Calculations on Pᵢ in cubic copper [Fm3̄m, No. 225] (lowest-energy site, P coordinated by 6 Cu, host Cu pushed off lattice sites) with DFT-r2SCAN yield an energy quantum of the softest of the three localised phosphorus vibrations with the host held fixed of 42 meV, an energy quantum of the second-highest of the three localised phosphorus vibrations with the host held fixed of 42 meV and a highest vibrational mode energy ħω of P (host atoms fixed) of 50 meV.
With DFT-r2SCAN, we obtain for Pᵢ in cubic nickel monoaluminide [Pm3̄m, No. 221] (additional low-energy P_i geometry, neighbours Ni ×4 and Al ×2, nearest pristine-lattice Ni site at 1.41 Å) an energy quantum of the softest of the three localised phosphorus vibrations with the host held fixed of 36 meV, an energy quantum of the second-highest of the three localised phosphorus vibrations with the host held fixed of 53 meV and a highest vibrational mode energy ħω of P (host atoms fixed) of 57 meV.
Calculations on Pᵢ in cubic iridium [Fm3̄m, No. 225] (energetically preferred site, P with 6 neighboring Ir) with DFT-r2SCAN yield an energy quantum of the softest of the three localised phosphorus vibrations with the host held fixed of 63 meV, an energy quantum of the second-highest of the three localised phosphorus vibrations with the host held fixed of 63 meV and a highest vibrational mode energy ħω of P (host atoms fixed) of 63 meV.
With DFT-r2SCAN, we obtain for Pᵢ in cubic scandium trialuminide [Pm3̄m, No. 221] (most favorable site, P coordination: 5 Al + 4 Sc, host Al off-lattice) an energy quantum of the softest of the three localised phosphorus vibrations with the host held fixed of 30 meV, an energy quantum of the second-highest of the three localised phosphorus vibrations with the host held fixed of 30 meV and a highest vibrational mode energy ħω of P (host atoms fixed) of 48 meV.